Calculated properties

Q: What does DFT (PBEsol) give for Zn<sub>5</sub>Ru (space group I4/m)?
A: The K<sub>0</sub> is 125 GPa.

Q: What does r2SCAN meta-GGA give for CdMgNa<sub>2</sub>P<sub>2</sub> (space group P3m1)?
A: The K<sub>0</sub> is 50 GPa.

Task: estimate the r2SCAN meta-GGA result for Bi<sub>3</sub>DyPbSi<sub>3</sub>O<sub>13</sub> (space group P-3).
Answer: enthalpy of formation -2.4 eV/atom

Task: estimate the r2SCAN meta-GGA result for ThC<sub>2</sub>N<sub>4</sub> (space group Fddd).
Answer: clamped-ion permittivity ε<sub>∞</sub> computed with the r2SCAN functional 4.81

Task: estimate the r2SCAN+rVV10 result for a (01-14)-oriented surface of Sb<sub>3</sub>AsSe<sub>5</sub>S (space group P3m1).
Answer: surface energy σ 0.3 J m⁻²

Task: estimate the r2SCAN+rVV10 result for AgHoS<sub>2</sub> (space group R-3m) (remark: 4f levels left out).
Answer: calculated band gap E<sub>g</sub> 2.4 eV

Q: What does r2SCAN meta-GGA give for NbTi<sub>3</sub>Hg<sub>3</sub>AgO<sub>12</sub> (space group R-3)?
A: The calculated band gap E<sub>g</sub> is 2.2 eV.

Q: What does r2SCAN meta-GGA give for NiZn<sub>2</sub>Mg<sub>6</sub>O<sub>9</sub> (space group P-3m1)?
A: The maximum local moment m<sub>max</sub> is 1.63 μ_B, the J<sub>s</sub> is 0.00 T and the min(E<sub>non</sub>-FM) − E<sub>FM</sub> is -2 meV per magnetic atom.